Calculated properties

At the LAK on r²SCAN+rVV10 geometries level, 2H-MoTe2 (P63/mmc) with Sb on 2.08% of the Te sites (5.4×10²⁰ cm⁻³) (bulk layered crystal, periodic array of neutral dopants, at the undoped r2SCAN+rVV10 lattice, no spin-orbit coupling) (remark: not checked against measurements) shows a number of free holes per dopant of 1.
At the TASK on r²SCAN geometries level, Si₃Ge (P-4m2) with a substitutional In concentration of 1.9×10²⁰/cm³ (0.521% of Si lattice sites) (ordered alloy, periodic neutral dopants, site beside 2 Si and 2 Ge, undoped r2SCAN lattice, site symmetry mm2, no SOC) (remark: not checked against measurements; another form is close in energy, and other methods may prefer it) shows a number of free holes per dopant of 1.
According to r²SCAN, F-43m SiGe with [Cd_Ge] = 1.5×10²¹ cm⁻³ (6.25% of Ge sites) (atomically ordered alloy, neutral dopants on a regular lattice, r2SCAN cell of the dopant-free crystal, SOC off) (remark: not checked against measurements) has a number of free holes per dopant of 2.
According to r²SCAN, InAlP₂ (P-4m2) with a substitutional Mg concentration of 6.8×10²⁰/cm³ (6.25% of Al lattice sites) (atomically ordered alloy, neutral dopants on a regular lattice, r2SCAN cell of the dopant-free crystal, SOC off) (remark: not checked against measurements) has a number of free holes per dopant of 1.